r2SCAN run on tetragonal VW4Re4 [No. 139] finished: net moment = 0.0 μB/atom